* O vacancy with added S near the amorphous HfO2/amorphous InGaZnO4 interface, 0.8 Å into the amorphous InGaZnO4 from interface 1: HISS (remark: one site in one model; includes a wider rearrangement of the stack; not checked against measurements) Eb(S) at constant q = +1 (vs. free S atom, Eb > 0 means bound) 3.83 eV, Eb(S) at constant q = 0 (vs. free S atom, Eb > 0 means bound) 4.41 eV